First-principles data

According to rev-vdW-DF2//r²SCAN+rVV10, the reaction O-Hf(NMe2)3* + H2O → O-Hf(NMe2)2(OH)* + HNMe2 (co-reactant's ligand exchange; following O-H* + Hf(NMe2)4 → O-Hf(NMe2)3* + HNMe2; the grafted Hf is bonded to two O of the surface) on hydroxylated m-ZrO2(-111), OH_br density = 4.5 nm⁻² (br = bridging) (1.33 nm² cell) (remark: r2SCAN+rVV10 missed its lab check on barriers; the barrier may be largely the molecule's release from another site) has a forward reaction barrier from the adsorbed state of 1.23 eV, a TS energy vs. separated reactants of 0.12 eV and a reverse barrier from the adsorbed products of 0.93 eV.
At the LC-ωPBE-D3(BJ)/SMD//B3LYP-D4 level, the aqueous cleavage of the Si-As bond of SiH2(OH)-AsH2 (a cluster model of arsenic-doped silicon) by OH⁻ (3 further explicit waters, etchant at 1 mol/L, associative path) (remark: this method missed its lab check; in ωB97M-V/SMD it lies below a neighboring minimum, so is no barrier from that side) shows a free energy of the second transition state (Si–As bond breaking) relative to the isolated reactants at 25 °C of 9.0 kJ/mol.
According to r²SCAN+rVV10, the reaction NH2* + H* → NH3(g) (recombinative desorption) at two neighbouring top atoms (Ga-NH2 and Ga-H) on Sc-substituted GaN(0001) (one Sc at the closest equivalent top-layer position with no bond to the reaction site, surface otherwise H-covered) (H on three top atoms in four, 1.05 nm² cell) (remark: not checked against measurements; the surface rearranged as it relaxed) has a reaction energy ΔEr to the isolated products of 3.05 eV, a ΔEr to the adsorbed product state, prior to desorption of 2.00 eV and a desorption energy E_des (gaseous product) of 1.05 eV.
According to ωB97X-D3(BJ), the gas-phase ligand-transfer reaction leading from MoF6 + Al(N(CH3)2)3 to Mo(N(CH3)2)F5 + Al(N(CH3)2)2F has a reaction entropy change ΔS at 298 K and a pressure of 1 bar of 53.3 J/(mol K) and a ΔZPE of reaction of -1.2 kJ/mol.
At the DD-r²SCAN level, a germanium–oxygen divacancy (VGe–VO) in rutile GeO2 (in its lowest form at each charge) (remark: not checked against measurements) shows a (2−/−) level relative to the valence band maximum of 2.31 eV, a linear pressure coefficient of ε(-1/-2) − E_VBM of 6 meV/GPa and a pressure dependence of the (-1/-2) level depth below EC, d(EC − ET)/dP of 46 meV/GPa.
At the BEEF-vdW on rev-vdW-DF2 geometries level, an ordered monolayer of the thiol C11H24S (R-SH → RS* + ½ H2, R = undecyl) on unmodified TiN (100) surface (3.74 molecules per nm², 1 per cell) (remark: not checked against measurements) shows an energy change per molecule on reaction of the gas with the uncoated surface (negative if energy is released) of -1.31 eV and a bare-substrate work function of 3.15 eV.
According to r2SCAN, Zn on In's site next to a vacancy of O in bixbyite In2O3 in Ia-3 (charge +1, on the In site with 6 O at 2.13 to 2.23 Å) (remark: such values missed their lab check, which had only other elements) has an In 3d initial-state CLS (binding-energy scale, perfect-crystal reference) of one atom at a distance of 4.2 Å from the defect centre of 0.05 eV.
At the r²SCAN-D4//ωB97X-D3(BJ) level, the gas-phase dissociative electron attachment e⁻ + VMe → V⁻ + CH3 (remark: not checked against measurements) shows a thermodynamic threshold energy at 0 K of 1.82 eV.
According to r2SCAN, Ru-for-Al substitution at the Σ5 (310)[001] symmetric tilt grain boundary in RuAl of CsCl type (substituting for Al 0.9 Å from the boundary plane, one antisite atom per 0.84 nm²) (remark: not checked against measurements) has an E_seg relative to a substitutional site in bulk RuAl (negative if bound) of -0.01 eV.
According to HSE06 on r²SCAN geometries, an O atom (bonded to 3 Ga; 2.31 Å from the defect) at an O vacancy holding one H (charge -1; as H on metal; the missing O was bonded to 4 Ga; nearest metals Ga at 1.7 Å, Ga at 2.0 Å, Ga at 2.2 Å, Ga at 2.2 Å and Ga at 3.3 Å) in a-In-Ga-O (cation ratio In:Ga = 1:2) (remark: such values missed their lab check; a learned potential made the glass; it may ionize in a larger cell; metals trap two of the electrons, and in HSE06 such forms are almost never as stable as charge +1) has a C_Q(¹⁷O) of 5.00 MHz.
At the r2SCAN level, Hg on Ga's site in InGaZnO4 in P2/m (Ga and Zn ordered in rows, charge -1) shows a net atomic charge from Bader analysis for one O atom 2.2 Å from the center of the defect of -1.21 e, a 3-atom average of the O net atomic charge (Bader) at 2.3 Å from the defect center of -1.24 e, a net atomic charge from Bader analysis for one O atom 2.4 Å from the center of the defect of -1.27 e, a net atomic charge from Bader analysis for one Ga atom 3.2 Å from the center of the defect of 1.93 e, a 2-atom average of the Zn net atomic charge (Bader) at 3.2 Å from the defect center of 1.35 e and a net atomic charge from Bader analysis for one Zn atom 3.3 Å from the center of the defect of 1.32 e.
According to HSE06, substitutional tungsten (W_Ga) with additional hydrogen near the a-Al2O3/a-InGa3Zn2O8 heterointerface (6.3 Å into the amorphous InGa3Zn2O8 from interface 1) (remark: one site in one model) has a spin-only total magnetic moment of the supercell, charge state +4 of 0.00 μ_B.
At the transition-state theory on RPBE//r²SCAN+rVV10 level, the ligand transfer F* + Al(CH3)3 → CH3* + AlF(CH3)2, which hands CH3 to a top Hf atom (originally bonded to 5 F and 3 O) on HfO2(-111) (monoclinic, fluorinated surface, 18.3 F/nm²) (1.31 nm² cell) (remark: r2SCAN+rVV10 missed its lab check on barriers; a higher saddle may lie on the way; the products lie above the transition state; the starting site has a lower form; the surface is metastable, as it has a lower form) shows a common logarithm of the reaction frequency per free site in s⁻¹ at 150 °C, gas supplied at 1 Torr of -10.2, a common logarithm of the reaction frequency per free site in s⁻¹ at 250 °C, gas supplied at 1 Torr of -8.4 and a common logarithm of the reaction frequency per free site in s⁻¹ at 350 °C, gas supplied at 1 Torr of -7.2.
At the HSE06 on r²SCAN geometries level, an In atom (neighbours O at 2.08, 2.13, 2.14, 2.25, 2.27 and 2.33 Å; nearest metal Ga at 3.18 Å; 4.26 Å from the defect) at an O vacancy holding one H (charge 0; as H on metal; the missing O was bonded to 1 In and 2 Ga; nearest metals In at 1.8 Å, Ga at 1.9 Å, Ga at 2.4 Å, Zn at 2.8 Å and In at 3.0 Å) in amorphous In-Ga-Zn oxide (In:Ga:Zn = 2:3:1) (remark: a learned potential made the glass; this form is never the stable one in HSE06) shows an atomic s spin population ρs in the PAW sphere of 0.002 electrons, an atomic p spin population (PAW sphere) of 0.001 electrons and an atomic d spin population ρd within the PAW radius of 0.001 electrons.
According to scalar-relativistic CCSD(T), a neutral Tc atom interacting with a neutral Ag atom in vacuum (lowest electronic state found, classical scattering by the repulsive part of the potential, by centre-of-mass energy) (remark: not checked against measurements; less sure, as one determinant describes the pair poorly) has a σMT(E = 100 eV) of 4.86 Å², a σMT(E = 300 eV) of 3.12 Å², a σMT(E = 1000 eV) of 1.82 Å² and a σMT(E = 3000 eV) of 0.995 Å².
At the harmonic transition-state theory on RPBE//rev-vdW-DF2 level, the reaction MoH2Cp2* → MoHCp2* + H* on Mo(110) precovered with 11.4 O per nm² (1.75 nm² cell) (remark: the layer has a lower arrangement that the search missed; the barrier may be far too high, as the path may not begin at the reactant's lowest pose; the layer rearranges into a higher form than its reference, and a lower one may exist; a lower path, on which other bonds change too, may exist; may be too fast, as any rise to the separated fragments isn't counted; the reactant is unbound in this method, so this means little) shows a log10 of the forward rate constant in s⁻¹ at 200 °C of -9.5, a log10 of the forward rate constant in s⁻¹ at 300 °C of -5.4 and a log10 of the forward rate constant in s⁻¹ at 400 °C of -2.6.
At the PBEsol level, Al2O3 (aluminum oxide) in R-3c (corundum-type structure, in tension along [10-11], other stresses relaxed) shows a true tensile stress σ at ε = 15% of 31.2 GPa and a true tensile stress σ at ε = 17.5% of 30.3 GPa.
At the PBE0-D3(BJ)/SMD//B3LYP-D4 level, Si(OH)2(NH2)(OSiH3) + H3PO4 → Si(OH)2(NH2)(OP(O)(OH)2) + SiH3(OH) in water (undissociated molecules at 1 mol/L in pure water, no explicit solvent) (remark: checked against only a few measurements) shows a ΔG at 25 °C of -4.2 kJ/mol.
At the r²SCAN ΔSCF on HSE06 geometries level, an O atom (bonded to 1 Al at 1.75 Å, 1 Zn at 1.93 Å and 1 In at 2.05 Å; 0.2 Å into the amorphous InGaZnO4 from the interface) in a stack of amorphous Al2O3 on an amorphous InGaZnO4 substrate (remark: atoms' shifts narrowly missed their lab check; one small model of the interface) shows an O 1s XPS peak shift towards higher binding energy from the average position inside the amorphous InGaZnO4 of 0.76 eV.
At the rev-vdW-DF2 level, an adlayer of dmbd on Ru/Si-terminated CsCl-type RuSi(110) (1.7 nm² cell, dmbd: 2,3-dimethylbutadiene) shows an electron work function at a surface coverage of 2.4 nm⁻² of 3.72 eV and an average net Bader charge on each adsorbate at 2.4 nm^-2 of -0.40 e.
At the r²SCAN+rVV10 level, a free-standing (100) film of 5 cation layers cut from body-centred tetragonal (P42/mnm) GaN (indexed on a 5.5 × 5.5 × 3.2 Å cell, bare) (remark: not checked against measurements; the k-mesh can miss a band edge) shows a χ (bulk CBM, two-surface average) of 3.66 eV.
According to PBE0-D3(BJ)//ωB97X-D3(BJ), gaseous GeH3(iPr) (name: isopropylgermane) (remark: not checked against measurements) has an IE_v of 9.86 eV and an adiabatic ionization potential of 8.84 eV.
At the r²SCAN+rVV10 level, ZB Al0.83Sc0.17N containing 4.17% yttrium (cation basis) (stress-free, one quasi-random Al38Sc8Y2N48 cell) shows a Q_Bader(Al), mean of 2.48 e, a Q_Bader(Sc), mean of 1.86 e, a Q_Bader(Y), mean of 1.95 e and a Q_Bader(N), mean of -2.36 e.
At the RPBE//rev-vdW-DF2 level, the reaction CH* → C* + H* on Si-terminated TiSi(210) (axes b < c < a) (remark: not checked against measurements; the surface itself rearranges) shows a reaction energy for separately adsorbed reactants and products of 0.94 eV.